Simulation summary

## BiSbSe3 [Pnma, No. 62], -3% axial strain along [010] at fixed cross-section
PBE+D3(BJ) results
mean distance to the nearest neighbour: 2.737 Å
shortest distance from Sb to its first shell of neighbours: 2.654 Å
longest distance from Sb to its first shell of neighbours: 3.029 Å

## SiGe [R-3m], +2% uniaxial strain along [11-20]
HSE06@PBE results
computed smallest direct gap: 0.906 eV

## CsRbCd2F6 [Fm-3m, No. 225], -2% uniaxial strain parallel to [111]
PW91 results
electron effective mass: 0.41 electron masses

## CrMnO4 [Cmmm, No. 65], at 15 GPa
revPBE results
computed band gap: 0.00 eV

## CaTlBi [F-43m]
PBE+D3 results
remark: doubtful
density of states within about 0.2 eV of the Fermi level: 0.458 states/eV per atom

## 1T'-tantalum ditelluride [C2/m, No. 12], biaxially strained by -1.5% in the (001) plane
LDA+SOC results
density of states within about 0.2 eV of the Fermi level: 0.381 states/eV per atom

## lanthanum tantalate [I-4m2, No. 119], -0.5% uniaxial strain parallel to [110]
PBEsol results
lattice constant a: 4.016 Å
lattice constant c: 11.91 Å
density: 6.638 g/cm³
mean distance to the nearest neighbour: 2.034 Å
shortest distance from O to its first shell of neighbours: 1.972 Å
longest distance from O to its first shell of neighbours: 2.021 Å

## HfZrSiGeTe8, sheet, -1% uniaxial strain along a shortest lattice vector
SevenNet-l3i5 (machine-learned potential) results
energy relative to the unstrained cell: 0.431 meV/atom
uniaxial stress, positive in tension: -0.371 N/m

## ordered Si1.5Ge1.5N4 [Cc, No. 9], +1.8% [001]/[010] shear strain
r²SCAN+rVV10 results
remark: doubtful
hole mass (harmonic mean over directions): 1.493 m_e

## Hf2SnGeO8 [Cmmm, No. 65]
rev-vdW-DF2 results
computed smallest direct gap: 1.948 eV

## SrS [Fm-3m], on the lattice of CaS
PBEsol results
static dielectric constant: 9.8
expt.: unstrained SrS (NaCl structure, Fm-3m): static permittivity 8.5 (polycrystal, 298 K)

## strontium aluminum niobate [P4/mmm, No. 123]
LDA results
formation energy: -3.41 eV per atom